3C-SiC in F-43m, chromium substitutional on silicon (Cr_Si), 3C polytype, charge 0, spin 1, about Td symmetry, nucleus: Cr with 4 C at 1.95 Å, part of the defect and with the most spin by PBEsol on HSE06 geometries => net spin on the atom (in its Voronoi cell) 1.945 electrons
hexagonal La2O3, fluorine–hafnium complex (F_O–Hf_La), charge -1, spin 1/2, on the O site with 6 La at a mean 2.73 Å, about C1 symmetry, nucleus: La with 6 O at 2.35 to 2.91 Å and 1 F at 2.76 Å, with the most spin by PBEsol on HSE06 geometries (remark: the cell is far too small for this state) => net spin on the atom (in its Voronoi cell) 0.112 electrons
monoclinic ZrO2 in P2_1/c, iron substitutional on zirconium (Fe_Zr), charge -2, spin 2, about C1 symmetry, nucleus: Zr with 7 O at 1.96 to 2.34 Å, 3.87 Å from the atom with the most spin by HSE06 => net spin on the atom (in its Voronoi cell) 0.005 electrons, net s spin on the atom (in its PAW sphere) 0.001 electrons, net d spin on the atom (in its PAW sphere) 0.004 electrons
monoclinic HfO2 in P2_1/c, carbon–lutetium complex (C_O–Lu_Hf), charge 0, spin 1/2, on the O site with 3 Hf at a mean 2.08 Å, about C1 symmetry, nucleus: O with 3 Hf at 2.04 to 2.13 Å, 2.72 Å from the atom with the most spin by r2SCAN on HSE06 geometries => net spin on the atom (in its Voronoi cell) 0.034 electrons